Simulation summary

| compound | case | theory | remark | number of contacts from film Ti to electrode Sr, normalized by interface area [per nm²] | length of the shortest contact between titanium in the film and strontium in the electrode [Å] | mean contact distance between the film's titanium and the electrode's strontium atoms [Å] | number of contacts from film Pb to electrode Sr, normalized by interface area [per nm²] | length of the shortest contact between lead in the film and strontium in the electrode [Å] | mean contact distance between the film's lead and the electrode's strontium atoms [Å] |
|---|---|---|---|---|---|---|---|---|---|
| shorted SrRuO3(001)/PbTiO3(001)/SrRuO3(001) MFM stack (tetragonal P4mm ferroelectric, SrO electrode termination) | 25 cation planes thick, ending in TiO2, cubic perovskite SrRuO3 strained to fit the film, abrupt single-domain model, at the interface that the polarization points toward | r2SCAN+rVV10 | not checked against measurements | 26.6 | 3.43 | 3.43 | 6.6 | 3.99 | 3.99 |
| shorted SrNbO3(001)/PbTiO3(001)/SrNbO3(001) MFM stack (tetragonal P4mm ferroelectric, SrO electrode termination) | 17 cation planes thick, ending in TiO2, cubic perovskite SrNbO3 strained to fit the film, abrupt single-domain model, at the interface that the polarization points toward | r2SCAN+rVV10 | not checked against measurements | 26.6 | 3.31 | 3.31 | 6.6 | 3.80 | 3.80 |